## hydrogen-covered germanium (110) surface, reaction GeCl2(g) + H* → GeHCl2* (insertion in a surface bond) at a surface Ge atom, slab model with a 1.36 nm² lateral cell
r²SCAN+rVV10 results
d(Ge–Ge) at the TS (bond formed): 2.57 Å
d(Ge–H) at the TS (bond formed): 1.70 Å
TS bond length of the Ge–H bond that is cleaved: 2.11 Å
lower bound on the size of the imaginary frequency along the reaction coordinate at the TS: 299 cm-1